First-principles data

formula; functional; remark; result
NiAl(110) on LaScO3(010) (orthorhombic perovskite structure); r2SCAN+rVV10 with HSE06 band edges; -; Schottky barrier height for electrons 2.29 eV
Im-3m Nb(100) on Pbca ZnAs(100); r2SCAN+rVV10 with HSE06 band edges; this method failed a lab check: a barrier's change between two metals on one substrate; "Schottky barrier height for electrons 0.69 eV; Schottky barrier height for holes 0.22 eV"
orthorhombic Mo2C(010) on top of rhombohedral Ga2O3(10-11); r2SCAN+rVV10 with HSE06 band edges; this method failed a lab check: a barrier's change between two metals on one substrate; "Schottky barrier height for electrons 0.89 eV; Schottky barrier height for holes 3.74 eV"
tetragonal NbAs(001) on top of hexagonal BN(0001); r2SCAN+rVV10 with HSE06 band edges; this method failed a lab check: a barrier's change between two metals on one substrate; "Schottky barrier height for electrons 3.01 eV; Schottky barrier height for holes 2.49 eV"